Within PET-OMat-S (machine-learned potential), Li4CaMgSi2 (R3m) is found to have a lowest optical-branch frequency at the BZ center (negative for an imaginary mode) of 109.4 cm-1.
Within SevenNet-0 (machine-learned potential), Zr$_4$AlPb (P-6m2) is found to have a lowest optical-branch frequency at the BZ center (negative for an imaginary mode) of 34.45 cm-1.
MoB$_4$ (Immm) was studied in MACE-MPA-0 (machine-learned potential), where its lowest optical-branch frequency at the BZ center (negative for an imaginary mode) equals 281.7 cm-1.
In$_4$P$_2$AsSb (Cm) was studied in PET-OMat-S (machine-learned potential), where its lowest optical-branch frequency at the BZ center (negative for an imaginary mode) equals 37.09 cm-1.